{"formula": "clean Si(001)-2×1, with its top layer of Sb", "case": "reaction In (adatom) + Sb (top layer) → In (top layer) + Sb (adatom) (incorporation of an adatom), cell area 2.36 nm²", "xc": "r2SCAN+rVV10", "remark": "includes a rearrangement of the surface", "Hirshfeld charge of the In atom (as an adatom) [e]": 0.19}